When gaseous MoF5(hmds) (name: (bis(trimethylsilyl)amido)pentafluoromolybdenum) is calculated with ωB97X-D3(BJ), the Mo partial atomic charge (Hirshfeld) is 1.05 e, the algebraically smallest Hirshfeld charge of an individual fluorine atom is -0.27 e, the most positive Hirshfeld charge on a single F atom is -0.21 e and the Hirshfeld charge of the N(SiMe₃)₂ ligand is 0.06 e.